Simulation summary

baddeleyite-type hafnia, pair made of W replacing Hf and Zr replacing Hf (W$_\text{Hf}$–Zr$_\text{Hf}$), charge +1, spin 1/2, about C1 symmetry, nucleus: Hf with 7 O at 2.03 to 2.24 Å, 3.3 Å from the atom with the most spin | r2SCAN on HSE06 geometries (remark: hardly checked against measurements for such a metal; the isotropic part lacks core polarization) | A$_{iso}$(¹⁷⁷Hf) 9.37 MHz | axial part (A∥ − A$_{iso}$)/2 of the ¹⁷⁷Hf hyperfine tensor 0.42 MHz
amorphous In-Ga-Zn oxide (In:Ga:Zn = 10:1:1), O atom (of those within 4 Å) whose 1s level changes most at an O vacancy holding one H (charge -1; with two electrons trapped on metals) | r2SCAN ΔSCF (remark: not checked against measurements; a learned potential made the glass; without the cell's charged background, about 0.2 eV higher per unit of positive charge; most sites may ionize in a larger cell; some sites aren't minima in HSE06; some sites include a lasting rearrangement of the glass; most sites are probably less stable than at charge +1) | ΔE$_B$(O 1s) relative to the O average in the defect-free film (mean of 23 sites) -0.13 eV | O 1s chemical shift with respect to the average O 1s binding energy in the defect-free film, lowest of 23 sites -0.74 eV | XPS binding-energy shift of O 1s from the oxygen average in the defect-free film (highest value among 23 sites) 0.56 eV | mean core-level binding-energy shift ΔE$_B$ of O 1s (4 sites bonded to 2 In and 1 Ga, zero at the O average of the defect-free film) 0.01 eV | mean core-level binding-energy shift ΔE$_B$ of O 1s (4 sites bonded to 2 In and 1 Zn, zero at the O average of the defect-free film) -0.51 eV | avg. ΔBE(O 1s) (4 sites bonded to 3 In, vs. mean O BE of the defect-free film) -0.24 eV
diamond cubic silicon, Se substitutional (Se$_\text{Si}$), zero net charge | r2SCAN + T-matrix and Boltzmann transport (remark: this method missed its lab check; rough, as it's largely extrapolated to long waves; rough, as its electronic state depends on the k-points; sensitive to a small gap between the defect's levels) | κ$_{lat}$(300 K) at a defect concentration of 1×10²¹ cm⁻³ 23.0 W/(m·K)
zinc-blende InP in F-43m, S on P's site next to interstitial H, charge 0, atom: P with 4 In at 2.53 to 2.57 Å, 3.1 Å from the defect | r2SCAN ΔSCF (remark: such values missed their lab check, which had only other elements; one k-point can split like atoms by about 0.3 eV) | P 2p core-level shift (CLS) referenced to the ideal bulk crystal -0.14 eV | P 2p initial-state CLS vs. defect-free bulk -0.14 eV | final-state relaxation contribution to the P 2p BE shift from the perfect-lattice value 0.00 eV
Ni (nickel) in Fm$\bar{3}$m, P trapped at a vacancy, ferromagnetic, P with 12 Ni neighbors, vacancy formation included, P referenced to gas-phase P2 | r2SCAN on rescaled RPBE geometries (remark: not checked against measurements; this functional tends to overestimate metals' moments) | solution energy E$_{sol}$ excluding zero-point energy -1.66 eV | energy of solution E$_{sol}$ corrected for zero-point vibrations using RPBE frequencies -1.66 eV
a-In–Ga–Zn–O with cation ratio In:Ga:Zn = 3:2:1, H atom (neighbours In at 1.91 Å (which has 5 O), In at 2.01 Å (5 O), In at 2.43 Å (6 O); nearest O at 2.50 and 2.55 Å; H at 2.17 Å) at an O vacancy holding two H (charge 0; as two H on metals; the missing O was bonded to 2 In and 1 Ga; nearest metals Ga at 2.0 Å, In at 2.0 Å, In at 2.2 Å, Ga at 3.2 Å and Ga at 3.4 Å) | LAK on r2SCAN geometries (remark: such values missed their lab check, which had only other elements; a learned potential made the glass) | electric quadrupole coupling constant C_Q of the ²H nucleus 0.049 MHz | quadrupolar asymmetry parameter η$_Q$ 0.28
AlF$_3$/α-AlF$_3$(01$\bar{1}$2) with one AlF$_3$ unit added, reaction Al(THF)2* + 3 F* → AlF3(THF)2(g) at the added Al atom (originally bonded to 5 F), 1.92 nm² supercell | rev-vdW-DF2//r2SCAN+rVV10 (remark: not checked against measurements; a state may be metastable) | etch product desorption energy 3.15 eV
first intermediate in the aqueous cleavage of the Si-N bond of Si(OSiH3)(NH2)2-NHSiH3 (a cluster model of silicon oxynitride) by water (helped by NH3), 3 further explicit waters, etchant at 1 mol/L, associative path; at this point: adduct | ωB97M-V/SMD//B3LYP-D4 | Wiberg index of the scissile Si–N bond to the leaving group 0.74 | IAO charge on the central Si atom 1.74 e | IAO atomic charge on the departing N atom -1.18 e
non-crystalline In-Ga oxide of metal composition In:Ga = 2:1, In atom (bonded to 7 O at 2.13 to 2.65 Å), pristine structure from quench run 4 | r2SCAN with semicore states (remark: such values missed their lab check, which had only other elements; a learned potential made the glass) | quadrupole coupling constant C_Q of ¹¹⁵In -149 MHz
(100) surface of Si$_{0.5}$Ge$_{0.5}$ whose dimers each carry OH on silicon and H on germanium, on alternate sides of the row, etch step (*Ge)2(*GeH)Si(OH) + HF(g) → (*Ge)(*GeH)SiF(OH) + *GeH (HF breaking the Si-Ge back bond), fourfold-coordinated Si, initially 1.66 Å from O and 2.38/2.39/2.46 Å from its Ge neighbors, 2.38 Å bond dissociates, 1.22 nm² simulation cell | r2SCAN+rVV10 (remark: one random arrangement of the alloy) | ΔE$_{ZPE}$, adsorbed reactant to TS -0.16 eV | ZPE correction to the transition-state energy relative to the separated reactants -0.06 eV | ΔZPE_ads (before reaction) 0.1 eV | ZPE correction to ΔE$_{rxn}$ (product relative to separated reactants) 0.02 eV
Re (rhenium) in P6$_3$/mmc, O$_\text{i}$ migration, highest-lying saddle-point configuration for oxygen migration in the [001] direction, 3-fold coordinated by rhenium | r2SCAN meta-GGA (remark: rough, from a coarse k-mesh) | trace of the relaxation volume tensor 9.8 Å^3
gaseous Nb(tBu)Cl4, name: (tert-butyl)tetrachloroniobium | binary-encounter-Bethe (BEB) theory on Hartree-Fock orbitals with an ωB97M-V threshold (remark: not checked against measurements) | total electron-impact ionization cross section at 10 eV 0.0307 Å² | total electron-impact ionization cross section at 12 eV 0.339 Å² | total electron-impact ionization cross section at 15 eV 2.44 Å² | total electron-impact ionization cross section at 20 eV 8.52 Å² | total electron-impact ionization cross section at 30 eV 17.1 Å² | total electron-impact ionization cross section at 50 eV 24.3 Å²